Formula  Symmetry  Case  Method  Remark  Result
AlGaSc2O6  R3  -  RPBE  -  calculated lowest direct band-gap energy E_dir 3.921 eV
Pb2P2O7  P2_1/c  ε_biax = +4.5% in the (001) plane, all other strains zero  PBE  -  direction-averaged hole mass mh (harmonic mean) 1.552 m₀; strain energy 9.561 meV atom⁻¹; ⟨σ∥⟩ (tension positive) 1.685 GPa
YSc2Ga2N5  Imm2  on the lattice of YSc2In2N5  LDA  without LO-TO splitting  highest Γ-point phonon frequency 605 cm-1
Ga2B2N3As  Pmm2  -  HSE06@PBE  -  calculated energy band gap 2.13 eV